Crystal  Symmetry  Method  Remark  Electrical resistivity at 300 K [μΩ-cm]
hexagonal tantalum hafnium boride Ta$_{2}$HfB$_{6}$  P6/mmm  DFT (r2SCAN)  doubtful  8.8